Computed values

An ordered monolayer of the sulfonic acid C18H38O3S (R-SO3H → RSO3* + H*, R = octadecyl, H* on a surface anion) on pristine (110) surface of rutile SnO<sub>2</sub> was studied in BEEF-vdW on rev-vdW-DF2 geometries (remark: this kind of calculation missed its lab check; sensitive to the slab's thickness; at one density or more, not every molecule is bonded to the surface), where its grafting density giving the lowest per-molecule energy (of 2.33, 3.11 and 4.66) equals 2.33 molecules/nm². An ordered monolayer of the carboxylic acid C12H24O2 (R-COOH → RCOO* + ½ H2, R = undecyl) on pristine RuAl(110) was studied in BEEF-vdW on rev-vdW-DF2 geometries (remark: this kind of calculation missed its lab check; r2SCAN+rVV10's magnetism here may be an artefact), where its grafting density giving the lowest per-molecule energy (of 3.19, 3.99 and 5.32) equals 3.99 molecules/nm². An ordered monolayer of the phosphonic acid C18H39O3P (R-PO(OH)2 → RPO3* + H2, R = octadecyl) on bare Rh(111) substrate was studied in rev-vdW-DF2 (remark: this kind of calculation missed its lab check), where its grafting density giving the lowest per-molecule energy (of 3.22, 4.02 and 4.6) equals 4.02 molecules/nm². An ordered monolayer of the carboxylic acid C12H25NO2 (R-COOH → RCOO* + H*, R = 11-aminoundecyl, H* on a surface anion) on pristine Cu<sub>2</sub>O(111) was studied in BEEF-vdW on rev-vdW-DF2 geometries (remark: this kind of calculation missed its lab check; a non-stoichiometric surface may be more stable; at one density or more, not every molecule is bonded to the surface; at one density or more, protons moved, so the layer isn't quite the equation's product; at one density or more, includes a rearrangement of the surface), where its surface density that minimises the energy per molecule, of the two values 3.23 and 4.84 equals 3.23 molecules/nm². Within BEEF-vdW on rev-vdW-DF2 geometries, an ordered monolayer of the phosphonic acid C12H27O3P (R-PO(OH)2 → RPO3H* + H*, R = dodecyl, H* on a surface anion) on pristine (110) surface of rutile GeO<sub>2</sub> (remark: this kind of calculation missed its lab check; sensitive to the slab's thickness; at one density or more, not every molecule is bonded to the surface; at one density or more, a proton has passed between the heads, so the equation gives their average form) is found to have a grafting density giving the lowest per-molecule energy (of 2.8, 3.74 and 4.2) of 2.80 molecules/nm². An ordered monolayer of the carboxylic acid C7H6O2 (R-COOH → RCOO* + ½ H2, R = phenyl) on bare Pt(111) substrate was studied in BEEF-vdW on rev-vdW-DF2 geometries (remark: this kind of calculation missed its lab check), where its grafting density giving the lowest per-molecule energy (of 3.75, 4.28 and 5) equals 3.75 molecules/nm². Within r²SCAN+rVV10 on rev-vdW-DF2 geometries, an ordered monolayer of the aminosilane C10H17NSi (O-H* + R-SiMe2(NMe2) → O-SiMe2R* + HNMe2, R = phenyl) on hydroxylated (1-102) surface of α-Al<sub>2</sub>O<sub>3</sub>, with 4.1 terminal and 4.1 bridging OH per square nanometre (remark: this kind of calculation missed its lab check) is found to have a surface density that minimises the energy per molecule, of the two values 2.05 and 2.74 of 2.05 molecules/nm². An ordered monolayer of the phosphonic acid C6H2F5O3P (R-PO(OH)2 → RPO3H* + ½ H2, R = pentafluorophenyl) on bare Ir(111) substrate was studied in BEEF-vdW on rev-vdW-DF2 geometries (remark: this kind of calculation missed its lab check), where its grafting density giving the lowest per-molecule energy (of 2.62, 3.14 and 3.93) equals 3.93 molecules/nm². Within rev-vdW-DF2, an ordered monolayer of the amine C12H27N (R-NH2 → RNH2*, R = dodecyl) on bare GaN(10-10) (remark: this kind of calculation missed its lab check; at one density or more, protons moved, so the layer isn't quite the equation's product) is found to have a grafting density giving the lowest per-molecule energy (of 2.43, 3.04 and 4.06) of 3.04 molecules/nm². Within r²SCAN+rVV10 on rev-vdW-DF2 geometries, an ordered monolayer of the alkene C8H7F9 (Si-H* + R-CH=CH2 → Si-CH2CH2R*, R = 1H,1H,2H,2H-perfluorohexyl) on H-terminated Si(111) (one H per surface Si atom) (remark: this kind of calculation missed its lab check) is found to have a grafting density giving the lowest per-molecule energy (of 2.23, 2.61 and 3.13) of 3.13 molecules/nm². Within BEEF-vdW on rev-vdW-DF2 geometries, an ordered monolayer of the alcohol C8H18O (R-OH → RO* + ½ H2, R = octyl) on pristine TiN(100) (remark: this kind of calculation missed its lab check) is found to have a grafting density giving the lowest per-molecule energy (of 3.2, 3.74 and 4.48) of 3.74 molecules/nm². Within BEEF-vdW on rev-vdW-DF2 geometries, an ordered monolayer of the aminosilane C11H19NSi (O-H* + R-SiMe2(NMe2) → O-SiMe2R* + HNMe2, R = benzyl) on α-quartz SiO2(0001) with 9.7 geminal silanols per nm² (remark: this kind of calculation missed its lab check) is found to have a grafting density giving the lowest per-molecule energy (of 1.95, 2.44 and 3.25) of 1.95 molecules/nm². Within BEEF-vdW on rev-vdW-DF2 geometries, an ordered monolayer of the phosphonic acid C8H19O3P (R-PO(OH)2 → RPO3H* + ½ H2, R = octyl) on bare Al(111) (remark: this kind of calculation missed its lab check) is found to have a grafting density giving the lowest per-molecule energy (of 3.63, 4.15 and 4.84) of 3.63 molecules/nm². An ordered monolayer of the phosphonic acid C7H9O3P (R-PO(OH)2 → RPO3H* + ½ H2, R = benzyl) on bare Ni(111) substrate was studied in r²SCAN+rVV10 on rev-vdW-DF2 geometries (remark: this kind of calculation missed its lab check), where its grafting density giving the lowest per-molecule energy (of 3.21, 3.85 and 4.81) equals 3.85 molecules/nm². Within BEEF-vdW on rev-vdW-DF2 geometries, an ordered monolayer of the sulfonic acid C6H6O3S (R-SO3H → RSO3* + H*, R = phenyl, H* on a surface anion) on bare monoclinic HfO2(001) (remark: this kind of calculation missed its lab check; at one density or more, includes a rearrangement of the surface) is found to have a surface density that minimises the energy per molecule, of the two values 2.53 and 3.79 of 2.53 molecules/nm². An ordered monolayer of the sulfonic acid C10H5F17O3S (R-SO3H → RSO3* + H*, R = 1H,1H,2H,2H-perfluorodecyl, H* on a surface anion) on bare hexagonal La2O3(0001) was studied in optB88-vdW on rev-vdW-DF2 geometries (remark: this kind of calculation missed its lab check; at one density or more, includes a rearrangement of the surface), where its grafting density giving the lowest per-molecule energy (of 2.49, 2.99 and 3.74) equals 3.74 molecules/nm².